Simulation summary

The 121Sb Mössbauer spectrum of Fr2Sb3 (space group Fmmm) was studied in r²SCAN+rVV10, where its average Mössbauer isomer shift (IS) referenced to InSb equals -1.01 mm/s.
Within DFT-HSE06, huntite-type gadolinium gallium borate is found to have a calculated smallest direct gap of 6.96 eV.
monoclinic K₃AgF₆ (space group No. 14) was studied in DFT-r2SCAN, where its principal EFG component Vzz at the Ag site equals 0.59 ×10²¹ V/m² and its Ag quadrupolar asymmetry parameter ηQ equals 0.62.
Within DFT-r2SCAN, hexagonal Nb₃NiAl₃Si₂ (space group No. 189) is found to have a ρλ along the worst axis of 61.4 ×10⁻¹⁶ Ω m².
monoclinic CsNS₂O₄F₂ (CsFSI) (space group No. 14) was studied in DFT-r2SCAN, where its hole mass 4° off the c-axis equals 24 m₀ and its b-axis hole effective mass equals 30 m₀.
HfZrGe (space group P-62m) was studied in DFT-r2SCAN, where its formation energy per atom equals -0.77 eV/atom.
hexagonal Ti₃Co₂Zn₃ (space group No. 189) was studied in DFT-r2SCAN, where its CIELAB lightness L* equals 81, its color coordinate a* equals -3, its b* (CIELAB color) equals 5 and its C* value in CIELAB color space equals 6.
Within DFT-r2SCAN, monoclinic Zr₆ON₅ (space group No. 12) is found to have a principal EFG component Vzz at the O site of -0.29 ×10²¹ V/m², an O quadrupolar asymmetry parameter ηQ of 0.89, a modulus of the oxygen nuclear quadrupole coupling e²Qq/h of 0.181 MHz and a highest ν_NQR(O) of 0.049 MHz.
orthorhombic La₄NiPt₃ (space group No. 25) was studied in DFT-r2SCAN, where its formation energy per atom equals -1.01 eV/atom.
monoclinic Rb₂CeAcS₄ (space group No. 10) was studied in r²SCAN+rVV10, where its spacing between the uppermost valence band and the next one of like spin equals 1.94 eV and its depth of the opposite-spin valence-band top below the VBM equals 1.97 eV.
orthorhombic ZrGeTe₃Se (space group No. 36) was studied in r²SCAN+rVV10, where its modulus of the germanium nuclear quadrupole coupling e²Qq/h equals 56.6 MHz, its highest ν_NQR(Ge) equals 9.42 MHz, its principal EFG component Vzz at the Se site equals 37.6 ×10²¹ V/m² and its Se quadrupolar asymmetry parameter ηQ equals 0.08.
Within DFT-r2SCAN, trigonal LiAsTeO₆ (space group No. 163) is found to have a V/N of 11.2 Å³/atom.